- Ca$_{2}$RuIr$_{3}$Si$_{4}$ in P-4m2, Ru$_{i}$[0], 40-atom host supercell: LDA density of states within about 0.4 eV of the Fermi level 0.414 states/eV per atom
- Fe$_{3}$Pt in R-3m: HSE06 density of states within about 0.2 eV of the Fermi level 0.386 states/eV per atom, spin polarisation near the Fermi level -38.79 %, largest spin moment on one atom 3.209 μB; vs expt.: Fe3Pt (ordered fcc, Pm-3m): ordered moment = 2.7 μB (for Fe)
- CoV, (110) film, about 10 Å thick, with Fe for the outermost Co: PBEsol (remark: doubtful) net moment 0.50 μB/atom
- (100)-oriented HfPdCuSi$_{2}$ surface in I-4m2, 7.5 Å thick: r2SCAN+D3(BJ)-ATM+SOC density of states within about 0.2 eV of the Fermi level 0.352 states/eV per atom
- HfAuAl in P6$_{3}$/mmc: r2SCAN density of states within about 0.4 eV of the Fermi level 0.584 states/eV per atom
- Si$_{2}$C$_{3}$ in Cm, V$_{C}$[0] (site 3 of 6), 50-atom host supercell: PBEsol theoretical gap between filled and empty levels 0.069 eV
- (100)-oriented LaZn$_{4}$ surface in Cmcm, 9.4 Å thick: r2SCAN mean distance to the nearest neighbour 2.637 Å, distance between the film's outermost nuclei 8.754 Å, shortest distance between two atoms 2.458 Å
- C14 Be$_{2}$Re: TASK density of states within about 0.4 eV of the Fermi level 0.284 states/eV per atom